- cubic ThRu4As12 (space group Im-3): r2SCAN As-site field-gradient asymmetry parameter 0.31, absolute value of eQV_zz/h at the arsenic nucleus 117 MHz, highest nuclear quadrupole resonance frequency of arsenic 59.5 MHz
- rhombohedral TlPrTe2 (space group R-3m): HSE06 (remark: 4f levels left out) computed band-gap energy 0.9 eV
- ZrCu3Al2 (space group P6/mmm): r2SCAN modulus of rigidity 82.9 GPa, E-modulus 206 GPa, negative ratio of transverse to axial strain 0.24, theoretical density 6.34 g/cm3, bulk modulus (K) 134 GPa, universal anisotropy index A^U 0.06
- monoclinic Ca3Si4P6 (space group P21/m): HSE06 computed band-gap energy 0.9 eV
- orthorhombic Sc6InGa2 (space group Immm): r2SCAN PDOS(EF) of scandium 3d orbitals per eV per atom of Sc 0.85, PDOS(EF) of indium 5s orbitals per eV per atom of In 0.010, PDOS(EF) of indium 5p orbitals per eV per atom of In 0.079, PDOS(EF) of gallium 4s orbitals per eV per atom of Ga 0.010, PDOS(EF) of gallium 4p orbitals per eV per atom of Ga 0.17
- trigonal TlTaTeO6 (space group P312): r2SCAN atomic volume 17 A^3/atom
- monoclinic Y2Pt3Ga9 (space group C2/c): r2SCAN Ga 4p electron count per atom (filled states) 2.1, mean energy of the filled gallium 4p states measured from the Fermi level -4.82 eV
- trigonal ordered Hf1.5Zr0.5CSe (space group P3m1): r2SCAN atomic volume 16 A^3/atom
- orthorhombic La2HfSe5 (space group Pnma): r2SCAN nearest-neighbour Hf–Se distance 2.68 angstrom, nearest-neighbour La–Se distance 3.03 angstrom
- rhombohedral Cs6BaI8 (space group R-3): r²SCAN+rVV10 absolute value of eQV_zz/h at the barium nucleus 3.43 MHz, highest nuclear quadrupole resonance frequency of barium 1.71 MHz
- monoclinic ordered FeAs1.5P0.5 (space group Pm): r2SCAN effective hole mass 22° away from the [10−1] direction 1.1 m_0, mh* (∥ b) 2.2 m_0, effective hole mass 15° away from the [101] direction 2.5 m_0
- orthorhombic Sr2InAlS5 (space group Cmc21): r2SCAN modulus of rigidity 20.4 GPa, E-modulus 54.1 GPa, negative ratio of transverse to axial strain 0.32, theoretical density 3.77 g/cm3, bulk modulus (K) 49.7 GPa, universal anisotropy index A^U 4.8
- tetragonal NdNi2Ge2 (space group I4/mmm): r2SCAN reflectivity (450 nm) 40 %, reflectivity (550 nm) 37 %, reflectivity (633 nm) 37 %, reflectivity (650 nm) 39 %
- Dy2CuGe4O12 (space group P-1): r²SCAN+U Vzz(Cu) -15.1 ×10²¹ V/m², Cu-site field-gradient asymmetry parameter 0.02, absolute value of eQV_zz/h at the copper nucleus 80.4 MHz, highest nuclear quadrupole resonance frequency of copper 40.2 MHz
- rhombohedral Ir3Zn2Ga2 (space group R-3m): r2SCAN bare Drude plasma energy 5.13 eV, smallest eigenvalue of the unscreened plasma frequency tensor 4.52 eV, energy of the lowest plasmon mode 19.20 eV, −Re(ε)/Im(ε) at a wavelength of 633 nm 0.45, fraction of incident sunlight absorbed by an opaque specimen 34 %, visible transmittance T_vis at a film thickness of 10 nm 27 %
- bertrandite Be4Si2O7(OH)2: r²SCAN shifted to the HSE06 gap n(0) 1.58, high-frequency dielectric constant ε∞ 2.48, index of refraction at 589 nm 1.58, static electronic birefringence 0.023, refractive-index anisotropy at 589 nm 0.024, Abbe no. 95; vs measured: refractive index 1.602 (bertrandite, at 589 nm), size of the birefringence 0.027 (bertrandite, single crystal)
- monoclinic AgAuTe (space group C2/m): r²SCAN+rVV10 ⟨V_Bader⟩(Ag) 19.0 Å³, ⟨V_Bader⟩(Au) 23.7 Å³, ⟨V_Bader⟩(Te) 29.8 Å³
- orthorhombic InGa2Cl7 (space group Pna21): r²SCAN+rVV10 C44 7.8 GPa, C55 8.0 GPa, C66 6.3 GPa
- HfTi2IrAu2Al3 (space group Amm2): r2SCAN C11 229 GPa, C12 126 GPa, C13 125 GPa, C22 231 GPa, C23 106 GPa, C33 223 GPa
- tetragonal Mn2Co5SnB2 (space group P4/mbm): r2SCAN magnetization M 1.0 μB per atom
- trigonal YMg2Au3 (space group P-3m1): r2SCAN atomic volume 20 A^3/atom
- tetragonal Fr2MnCl4 (space group I4/mmm): r²SCAN+U+rVV10 splitting between the top valence band and the next same-spin band 0.26 eV
- orthorhombic Zr3FeZn (space group Fmmm): r2SCAN Zr 4d electron count per atom (filled states) 3.2, mean energy of the filled zirconium 4d states measured from the Fermi level -1.75 eV, Fe 3d electron count per atom (filled states) 6.8, mean energy of the filled iron 3d states measured from the Fermi level -2.23 eV, Zn 3d electron count per atom (filled states) 9.9, mean energy of the filled zinc 3d states measured from the Fermi level -7.29 eV
- orthorhombic RbKS (space group Pnma): HSE06 computed minimum direct energy gap 3.41 eV, bandgap calculated with spin–orbit coupling (SOC) 3.41 eV